## beta-Hg2MoO4 (space group P21/c), +2.4% uniaxial strain along [001]
HSE06@PBE results
remark: doubtful: the k-points may have missed a band edge, or a crossing of bands
calculated band gap: 2.9 eV